DFT results

sodalite-type Ca4Al6O13 was studied in r²SCAN, where its self-trapping energy E_ST of a hole equals 1.03 eV and its hole polaron level depth (ε_pol − E_VBM) equals 2.13 eV.

Within r²SCAN+rVV10, (N2O)(PF5)7 in P3m1 is found to have a self-trapping energy E_ST of a hole of 0.49 eV and a hole polaron level depth (ε_pol − E_VBM) of 1.21 eV.

CuAlSi2O6 in C2/c was studied in r²SCAN, where its self-trapping energy E_ST of a hole equals 1.05 eV and its hole polaron level depth (ε_pol − E_VBM) equals 2.11 eV.

eulytite-type Bi4Ge3O12 was studied in r²SCAN, where its self-trapping energy E_ST of a hole equals 0.35 eV and its hole polaron level depth (ε_pol − E_VBM) equals 0.98 eV.

CaGeF6 in R-3 was studied in r²SCAN, where its self-trapping energy E_ST of a hole equals 2.02 eV and its hole polaron level depth (ε_pol − E_VBM) equals 4.77 eV.

BeCHF2 in P-3m1 was studied in r²SCAN+rVV10 (remark: no self-trapped carrier was found), where its self-trapping energy E_ST of a hole equals 0.00 eV.

Within r²SCAN, dolomite-type MgSn(BO3)2 is found to have a self-trapping energy E_ST of a hole of 0.70 eV and a hole polaron level depth (ε_pol − E_VBM) of 1.95 eV.

LaTa3O9 in Pnma was studied in r²SCAN, where its self-trapping energy E_ST of a hole equals 0.53 eV and its hole polaron level depth (ε_pol − E_VBM) equals 1.54 eV.

CaAs2O6 in C2/c was studied in r²SCAN, where its self-trapping energy E_ST of a hole equals 1.04 eV, its hole polaron level depth (ε_pol − E_VBM) equals 2.66 eV and its O-centered hole polaron level depth equals 2.66 eV.

Within r²SCAN+rVV10, CO2 in Cmce is found to have a self-trapping energy E_ST of a hole of 0.02 eV and a hole polaron level depth (ε_pol − E_VBM) of 0.73 eV.

Within r²SCAN+rVV10, SnGeF4 in Aem2 is found to have a self-trapping energy E_ST of a hole of 1.49 eV and a hole polaron level depth (ε_pol − E_VBM) of 3.15 eV.

Within r²SCAN, β-Li5AlO4 is found to have a self-trapping energy E_ST of a hole of 0.93 eV and a hole polaron level depth (ε_pol − E_VBM) of 2.34 eV.

Sm3Sc(HO2)(SeO4)4(OH)3·4H2O in P1 was studied in r²SCAN+rVV10, where its self-trapping energy E_ST of a hole equals 1.61 eV and its hole polaron level depth (ε_pol − E_VBM) equals 3.25 eV.

Within r²SCAN+rVV10, ClO3F in R3m is found to have a self-trapping energy E_ST of a hole of 0.09 eV and a hole polaron level depth (ε_pol − E_VBM) of 0.32 eV.

HfGeO4 in I41/amd was studied in r²SCAN, where its self-trapping energy E_ST of a hole equals 0.54 eV and its hole polaron level depth (ε_pol − E_VBM) equals 1.68 eV.

CsY3F10 in Fm-3m was studied in r²SCAN, where its self-trapping energy E_ST of a hole equals 1.88 eV and its hole polaron level depth (ε_pol − E_VBM) equals 4.57 eV.

Li11AgF12 in Pmmm was studied in r²SCAN, where its self-trapping energy E_ST of a hole equals 1.89 eV and its hole polaron level depth (ε_pol − E_VBM) equals 4.14 eV.

Within r²SCAN, Al2WO6 in P4_2/mnm is found to have a self-trapping energy E_ST of a hole of 0.25 eV and a hole polaron level depth (ε_pol − E_VBM) of 1.53 eV.

Na2GaAlO4 in Pc was studied in r²SCAN+rVV10, where its self-trapping energy E_ST of a hole equals 0.72 eV and its hole polaron level depth (ε_pol − E_VBM) equals 1.88 eV.

Na3CuAl4O8 in P1 was studied in r²SCAN, where its self-trapping energy E_ST of a hole equals 0.82 eV and its hole polaron level depth (ε_pol − E_VBM) equals 1.70 eV.

Within r²SCAN, Be2Si3CN4 in P-4m2 (remark: no self-trapped carrier was found) is found to have a self-trapping energy E_ST of a hole of 0.00 eV.

MgBeSi2O3N2 in P63/mmc was studied in r²SCAN+rVV10, where its self-trapping energy E_ST of a hole equals 1.03 eV and its hole polaron level depth (ε_pol − E_VBM) equals 2.14 eV.

Hf3TiSi4O16 in P-4m2 was studied in r²SCAN, where its self-trapping energy E_ST of a hole equals 0.37 eV and its hole polaron level depth (ε_pol − E_VBM) equals 1.33 eV.

Within r²SCAN, Ba2ErNbO6 in I4/m is found to have a self-trapping energy E_ST of a hole of 0.50 eV and a hole polaron level depth (ε_pol − E_VBM) of 1.64 eV.

Sc2IF5 in P4/mmm was studied in r²SCAN, where its self-trapping energy E_ST of a hole equals 0.55 eV, its hole polaron level depth (ε_pol − E_VBM) equals 1.55 eV and its hole hopping activation energy E_a equals 0.01 eV.

Na10H(CH3)(CN2)4 in P-1 was studied in r²SCAN+rVV10, where its self-trapping energy E_ST of a hole equals 1.37 eV and its hole polaron level depth (ε_pol − E_VBM) equals 2.71 eV.

Within r²SCAN+rVV10, BOF in Pca21 is found to have a self-trapping energy E_ST of a hole of 1.18 eV and a hole polaron level depth (ε_pol − E_VBM) of 3.04 eV.

C-type Y2O3 was studied in r²SCAN, where its self-trapping energy E_ST of a hole equals 0.51 eV and its hole polaron level depth (ε_pol − E_VBM) equals 1.51 eV.

Li2O in Pnma was studied in r²SCAN, where its self-trapping energy E_ST of a hole equals 0.62 eV and its hole polaron level depth (ε_pol − E_VBM) equals 1.99 eV.

Li2Mg22N7F25 in P4/mmm was studied in r²SCAN+rVV10, where its self-trapping energy E_ST of a hole equals 1.37 eV and its hole polaron level depth (ε_pol − E_VBM) equals 2.75 eV.

oxammite ((NH4)2C2O4·H2O) was studied in r²SCAN+rVV10, where its self-trapping energy E_ST of a hole equals 1.38 eV and its hole polaron level depth (ε_pol − E_VBM) equals 3.42 eV.

Within r²SCAN+rVV10, Si16S31 in P1 is found to have a self-trapping energy E_ST of a hole of 0.73 eV and a hole polaron level depth (ε_pol − E_VBM) of 1.48 eV.